{"compound": "alpha-AlF₃ (011̄2) slab with one surplus AlF₃ formula unit on the surface", "system": "reaction Al* + F* + NH3(g) → Al(NH2)* + HF(g) at the added Al atom (originally bonded to 5 F), 1.92 nm² cell", "method": "ωB97M-V//r²SCAN+rVV10", "remark": "not checked against measurements", "energy change on ligand uptake [eV]": 0.31}
{"compound": "fluorinated (1̄11)-oriented slab of monoclinic ZrO₂ with 18.0 × 10¹⁴ fluorine atoms per cm²", "system": "reaction Zr* + F* + H(Me2amd)(g) → Zr(Me2amd)* + HF(g) (Me2amd = N,N'-dimethylacetamidinate) at a top Zr atom (originally bonded to 6 F; already out on the surface, 6.4 Å from its lattice site), in a rebuilt form of the surface, 1.33 nm² cell", "method": "rev-vdW-DF2//r²SCAN+rVV10", "remark": "not checked against measurements; includes a rearrangement of the surface; the surface has many rebuilt forms, and lower ones may exist; the surface is metastable, as it has a lower form", "energy change on ligand uptake [eV]": -0.04}
{"compound": "BaF₂(111) facet", "system": "reaction Ba* + F* + HCl(g) → BaCl* + HF(g) at a top Ba atom (originally bonded to 7 F), 1.48 nm² cell", "method": "HSE06-D3(BJ)//r²SCAN+rVV10", "remark": "not checked against measurements", "energy change on ligand uptake [eV]": -0.45}
{"compound": "MgF2(110)", "system": "reaction Mg(OiPr)* + F* + iPrOH(g) → Mg(OiPr)2* + HF(g) at a top Mg atom (originally bonded to 5 F), 1.58 nm² cell", "method": "HSE06-D3(BJ)//r²SCAN+rVV10", "remark": "not checked against measurements; a state may be metastable", "energy change on ligand uptake [eV]": 1.14}
{"compound": "bixbyite-structure In₂O₃(111) fluorinated to 3.4 F per nm²", "system": "reaction In* + PEt3(g) → In(PEt3)* at a top In atom (originally bonded to 3 O and 3 F), 1.78 nm² cell", "method": "rev-vdW-DF2//r²SCAN+rVV10", "remark": "not checked against measurements; a state may be metastable", "energy change on ligand uptake [eV]": -1.12}
{"compound": "HfF₄(1̄11) facet", "system": "reaction Hf(C2H5)* + F* + C2H6(g) → Hf(C2H5)2* + HF(g) at a top Hf atom (originally bonded to 6 F), 1.78 nm² cell", "method": "r²SCAN+rVV10", "remark": "not checked against measurements", "energy change on ligand uptake [eV]": 2.45}
{"compound": "LaF₃(0001) facet", "system": "reaction La* + F* + NH3(g) → La(NH2)* + HF(g) at a top La atom (originally bonded to 9 F), 1.33 nm² cell", "method": "r²SCAN+rVV10", "remark": "not checked against measurements", "energy change on ligand uptake [eV]": 1.53}
{"compound": "β-PbF2(111)", "system": "reaction PbCl* + F* + HCl(g) → PbCl2* + HF(g) at a top Pb atom (originally bonded to 7 F), 1.35 nm² cell", "method": "rev-vdW-DF2//r²SCAN+rVV10", "remark": "not checked against measurements; may include a rearrangement of the surface", "energy change on ligand uptake [eV]": -0.30}
{"compound": "fluorinated bixbyite Y2O3(111), with 3.1 F per nm²", "system": "reaction Y* + PMe3(g) → Y(PMe3)* at a top Y atom (originally bonded to 3 O and 3 F), 1.94 nm² cell", "method": "r²SCAN+rVV10", "remark": "not checked against measurements; a state may be metastable", "energy change on ligand uptake [eV]": -0.74}
{"compound": "pristine (0001) facet of h-La₂O₃", "system": "reaction LaCl3* + NH3(g) → LaCl3(NH3)* at a top La atom (originally bonded to 6 O), 1.20 nm² cell", "method": "rev-vdW-DF2//r²SCAN+rVV10", "remark": "not checked against measurements; a state may be metastable; the last uptake includes an O atom's return to its site", "energy change on ligand uptake [eV]": -0.51}
{"compound": "ZnF₂(110) + 1 ZnF₂ unit", "system": "reaction Zn(HCOO)* + F* + HCOOH(g) → Zn(HCOO)2* + HF(g) at the added Zn atom (originally bonded to 5 F), 1.65 nm² cell", "method": "r²SCAN+rVV10", "remark": "not checked against measurements", "energy change on ligand uptake [eV]": -0.54}
{"compound": "LaCl₃(101̄0) facet", "system": "reaction La(OiPr)2* + Cl* + iPrOH(g) → La(OiPr)3* + HCl(g) at a top La atom (originally bonded to 8 Cl), 1.96 nm² cell", "method": "rev-vdW-DF2//r²SCAN+rVV10", "remark": "not checked against measurements", "energy change on ligand uptake [eV]": 0.62}